DFT results

Compound, Symmetry, Theory, Result
Cs3PuBr6, #14, r2SCAN+U, Pu spin moment magnitude (with SOC) 4.64 Bohr magnetons; total spin mag. moment incl. SO coupling 4.86 μB per formula unit
CsSb4O6I, #191, r2SCAN+rVV10, mean atomic volume 23.1 Å³/atom